Simulation summary

When the Cd_Al defect (next to 6 Al, 2 Mo, 2 Rh and 2 W) in WMoRhAl5 (P4/mmm) (1 in 20) is calculated with r2SCAN+SOC, the near-Fermi-level density of states (DOS, window half-width ≈ 0.4 eV) is 0.615 states/eV per atom.

We ran HISS on the Li_Ag defect (next to 8 Ag, 2 In and 2 Sb) in Ag6InSb (P4/mmm) (1 in 24) and found that its near-Fermi-level density of states (DOS, window half-width ≈ 0.4 eV) is 0.220 states/eV per atom.

When the neutral V_Ni defect in Ti2NiAl (I4/mmm) (32-atom cell) is calculated with PBEsol (remark: doubtful: it relaxed to a cell whose proportions differ from the given one's by over 8%), the near-Fermi-level density of states (DOS, window half-width ≈ 0.4 eV) is 1.081 states/eV per atom.

We ran vdW-DF2 on the Ca_La defect (site 1 of 2) in La2CoSi (R3m) (1 in 14) and found that its near-Fermi-level density of states (DOS, window half-width ≈ 0.4 eV) is 1.131 states/eV per atom.

We ran HSE06+D3(BJ) on TiSn2S2SeTe3 (P1) and found that its near-Fermi-level density of states (DOS, window half-width ≈ 0.4 eV) is 0.325 states/eV per atom.

When MoPt9In2 (P4/mmm) is calculated with r2SCAN+SOC, the near-Fermi-level density of states (DOS, window half-width ≈ 0.4 eV) is 0.582 states/eV per atom.

We ran PBEsol on the Pt_Ag defect (site 2 of 8) in Ag8CuIn5 (P3m1) (4.17% Pt) (remark: doubtful: the cells may differ in a second way, such as a distortion that only some of them made, so their differences needn't come from the stated change) and found that its near-Fermi-level density of states (DOS, window half-width ≈ 0.4 eV) is 0.297 states/eV per atom.

We ran PBEsol on Ti5V3C2N2 (Cm) and found that its near-Fermi-level density of states (DOS, window half-width ≈ 0.4 eV) is 0.571 states/eV per atom.

We ran vdW-DF2 on BaCa3La2N4 (Pm) and found that its near-Fermi-level density of states (DOS, window half-width ≈ 0.4 eV) is 0.254 states/eV per atom and its ΔE_mix vs. R-3m Ca2LaN2 and R-3m Ba2LaN2 is 9.734 meV/atom.

When the neutral V_Hf defect in Hf2Fe3Sn (P6_3/mmc) (36-atom cell) is calculated with PBEsol, the near-Fermi-level density of states (DOS, window half-width ≈ 0.4 eV) is 0.710 states/eV per atom, the spin polarization near the Fermi level is -11.60 % and the largest on-site spin moment is 1.658 μB.

When the Hg_Al defect (3-fold site) in D011 NiAl3 (1 in 24) is calculated with mBEEF, the near-Fermi-level density of states (DOS, window half-width ≈ 0.4 eV) is 0.293 states/eV per atom.

When the Ag_Al defect in tetragonal Pt3Al (P4/mbm) (1 in 8) is calculated with HSE06, the near-Fermi-level density of states (DOS, window half-width ≈ 0.4 eV) is 0.464 states/eV per atom.

When the neutral V_Pd defect in TaRuPtPd (Pmmm) (32-atom cell) is calculated with HSE06, the near-Fermi-level density of states (DOS, window half-width ≈ 0.4 eV) is 0.448 states/eV per atom.

When HfZrGa6 (P4/mmm) is calculated with r2SCAN+SOC, the near-Fermi-level density of states (DOS, window half-width ≈ 0.4 eV) is 0.376 states/eV per atom.

We ran PBEsol on CaCd3O4 (P4/mmm) and found that its near-Fermi-level density of states (DOS, window half-width ≈ 0.4 eV) is 0.154 states/eV per atom.

When the neutral Cu_i defect in CuPS (Pnma) (24-atom cell) is calculated with HSE06, the near-Fermi-level density of states (DOS, window half-width ≈ 0.4 eV) is 0.075 states/eV per atom.

We ran BEEF-vdW on Sr2CoAuN (P4/mmm) and found that its near-Fermi-level density of states (DOS, window half-width ≈ 0.4 eV) is 0.458 states/eV per atom.

We ran rev-vdW-DF2 on TaW3S4Se4 (Cm) and found that its near-Fermi-level density of states (DOS, window half-width ≈ 0.4 eV) is 0.274 states/eV per atom.

When the Cd_In defect in Mn2CoIn (F-43m) (1 in 8) is calculated with r2SCAN (remark: doubtful), the near-Fermi-level density of states (DOS, window half-width ≈ 0.4 eV) is 0.436 states/eV per atom, the spin polarization near the Fermi level is 23.34 %, the total magnetic moment per cell is 13.5 μB and the largest on-site spin moment is 3.884 μB.

We ran r2SCAN on Co3NiAg2Sb8 (Cm) and found that its near-Fermi-level density of states (DOS, window half-width ≈ 0.4 eV) is 0.490 states/eV per atom.

We ran PBEsol on the Nb_Ti defect in Zr2TiGa2 (C2/m) (1 in 7) and found that its near-Fermi-level density of states (DOS, window half-width ≈ 0.4 eV) is 0.952 states/eV per atom.

We ran r2SCAN+rVV10 on Ti2ZnN (P63/mmc) and found that its near-Fermi-level density of states (DOS, window half-width ≈ 0.4 eV) is 0.491 states/eV per atom.

When NbRu3Ge2 (P4/mmm) is calculated with LAK, the near-Fermi-level density of states (DOS, window half-width ≈ 0.4 eV) is 0.514 states/eV per atom.

When Co3In2O8 (C2/m) is calculated with PBEsol, the near-Fermi-level density of states (DOS, window half-width ≈ 0.4 eV) is 0.616 states/eV per atom, the spin polarization near the Fermi level is -32.45 %, the G_H is 69.24 GPa, the Young's modulus (Voigt–Reuss–Hill average) is 185.3 GPa, the largest on-site spin moment is 0.341 μB and the ν_VRH is 0.339.